Tl2SnPbBr6 in R3 by MS0 (remark: doubtful: it includes the strain energy of another functional's geometry) -> formation energy -0.90 eV per atom
Zr3C2 in P-3m1 by RPA@r2SCAN -> formation energy -0.84 eV per atom
Ti3InSi2 in P4/mmm by r2SCAN -> formation energy -0.43 eV per atom
ZrCuAg in P4/nmm by r2SCAN -> formation energy -0.03 eV per atom
K3Sc3TeSe5 in Cm by r2SCAN -> formation energy -1.81 eV per atom
Rb3KI8 in Cm by PBEsol -> formation energy -1.21 eV per atom
Cd5SnS4Te2 in P3m1 by PBEsol -> formation energy -0.43 eV per atom
Rb3NbSe4 in I-43m by r2SCAN-L -> formation energy -1.26 eV per atom
Na2Mg2AsBi in P4mm by HSE06 -> formation energy -0.60 eV per atom
PbGeSn2S3Se in Pm by LDA -> formation energy -0.43 eV per atom
Mg6S5 in C2/m by LDA (remark: doubtful: it includes the strain energy of another functional's geometry) -> formation energy -1.34 eV per atom
In2Ga2SbN5 in R3m by HSE06 (remark: doubtful: it includes the strain energy of another functional's geometry) -> formation energy 0.18 eV per atom
PbCdSnS3 in P3m1 by HSE06 -> formation energy -0.51 eV per atom
Sr4GeSn in R-3m by LDA -> formation energy -0.58 eV per atom
AgSF6 in Fm-3m by PBEsol -> formation energy -1.39 eV per atom
Pb2Sn2S3Se in R-3m by MS2 (remark: doubtful: it includes the strain energy of another functional's geometry) -> formation energy -0.46 eV per atom
MgBe2Te3 in Cc by LDA (remark: doubtful: it includes the strain energy of another functional's geometry) -> formation energy -0.47 eV per atom
CaCdSe2 in P4/mmm by HSE06 (remark: doubtful: it includes the strain energy of another functional's geometry) -> formation energy -1.38 eV per atom
CoPt2Cu in P4/mmm by HSE06 -> formation energy -0.38 eV per atom
Ca2Cu2SbAs in Imma by r2SCAN -> formation energy -0.78 eV per atom
CaCuTeF in P4/nmm by LAK -> formation energy -2.05 eV per atom
Rb2SeSO5 in P1 by LDA (remark: doubtful: it includes the strain energy of another functional's geometry) -> formation energy -1.66 eV per atom
WN in Cm by RPA@r2SCAN -> formation energy -0.35 eV per atom; vs measured: WN (phase not stated): formation enthalpy = -24 kJ/mol
Mo6AlGe in Pm-3 by MS1 -> formation energy -0.22 eV per atom
LaAlSi in P-6m2 by RPA@r2SCAN (remark: doubtful: it includes the strain energy of another functional's geometry) -> formation energy -0.72 eV per atom
K2CoO2F in P-3m1 by r2SCAN -> formation energy -1.81 eV per atom
CoNiIn2 in P4/mmm by r2SCAN -> formation energy 0.02 eV per atom
Hf2N2O in I4/mmm by PBEsol -> formation energy -2.33 eV per atom
Ta2Nb2Mo3Pt in Pmmm by r2SCAN+D3(BJ)-ATM -> formation energy -0.29 eV per atom
MgTa2Ti in P4/mmm by HSE06 -> formation energy 0.19 eV per atom
YOsGe3 in I4mm by MS2 -> formation energy -0.46 eV per atom
ZrVB4 in P6/mmm by HSE06 (remark: doubtful: it includes the strain energy of another functional's geometry) -> formation energy -0.91 eV per atom